Relaxed structures from a DFT study of the aqueous cleavage of the Zr-O bond of Zr(OH)3-OZr(OH)3 (a cluster model of ZrO2) by OH⁻; 4 further explicit waters, hydrolysis

They can include metastable forms and fragments. Learned potentials proposed many of the starting structures.

The reactants' complex (15 H, 12 O and 2 Zr atoms, charge -1, singlet), relaxed in B3LYP-D4 in a continuum of water:
29
pbc="F F F"
O -0.517 3.14 0.513
Zr -1.14 1.318 1.245
O -0.319 0.551 2.891
O -2.784 2.061 2.076
O 0.631 0.604 0.165
Zr 1.664 -1.316 0.03
O 3.555 -0.614 -0.144
O -0.548 -2.15 0.189
O 2.093 -3.295 -0.051
O -1.096 0.149 -2.553
O 1.556 -1.223 2.119
O -2.133 -0.049 0.036
O 0.079 2.679 -2.162
O 1.238 -1.12 -2.019
H -1.082 3.908 0.682
H 1.578 -2.027 2.655
H -3.573 2.602 2.181
H 4.123 -0.417 0.614
H -0.765 -2.806 -0.491
H 1.5 -4.056 -0.005
H -1.55 0.079 -1.683
H 0.403 -0.114 2.716
H -1.237 -1.425 0.105
H 0.805 1.13 -0.633
H -3.088 -0.165 0.141
H -0.245 -0.347 -2.41
H -0.188 2.923 -1.245
H -0.394 1.835 -2.347
H 1.433 -1.855 -2.617

The products' complex (15 H, 12 O and 2 Zr atoms, charge -1, singlet), relaxed in B3LYP-D4 in a continuum of water:
29
pbc="F F F"
O -1.238 3.526 1.831
Zr 0.109 2.525 0.665
O 0.536 0.787 1.829
O 1.735 3.369 1.625
O 0.212 3.907 -0.848
Zr -0.113 -2.57 -0.655
O -0.283 -3.135 -2.595
O 1.189 -4.025 -0.086
O -1.299 -0.769 -1.367
O -1.743 -3.588 0.039
O 1.521 -1.23 -0.757
O -1.536 1.374 -0.074
O 1.295 1.305 -0.871
O -0.385 -1.494 1.314
H -2.193 3.395 1.758
H 0.004 -0.549 1.529
H 2.13 3.004 2.428
H -0.811 -2.704 -3.28
H 2.15 -3.939 -0.16
H -1.299 -0.544 -2.308
H -1.402 0.122 -0.831
H 2.338 -1.442 -0.285
H 0.789 3.895 -1.623
H -2.137 -3.589 0.921
H -2.389 1.396 0.38
H 1.385 0.28 -0.829
H 1.26 1.555 -1.806
H 1.396 0.719 2.266
H -1.223 -1.581 1.79

The reactants' complex (15 H, 12 O and 2 Zr atoms, charge -1, singlet), relaxed in B3LYP-D4 in a continuum of water:
29
pbc="F F F"
O -0.06 3.47 0.937
Zr -1.102 1.743 0.663
O 0.345 0.881 2.247
O -2.428 2.173 2.162
O 0.375 0.787 -0.659
Zr 1.68 -0.982 -0.753
O 3.303 -0.147 -1.611
O -0.007 -1.899 0.528
O 2.363 -2.896 -0.75
O -2.154 -0.955 -2.039
O 2.305 -0.36 1.18
O -2.109 2.388 -0.972
O -1.936 -0.238 0.659
O 0.558 -1.222 -2.504
H -0.069 0.277 2.881
H 3.092 0.201 1.236
H -3.073 1.541 2.507
H 4.069 0.269 -1.193
H -0.331 -2.757 0.217
H 1.876 -3.696 -0.514
H -1.191 -1.058 -2.241
H 1.156 0.379 1.864
H 0.518 3.764 1.653
H 0.105 0.994 -1.568
H -2.39 1.803 -1.689
H -2.165 -0.703 -1.088
H -0.826 -1.286 0.618
H -2.646 -0.469 1.274
H 0.741 -2.004 -3.044
